Calculated properties

Cd3Hg3S2Se4 in #156 | HSE | average electron effective mass: 0.07 m0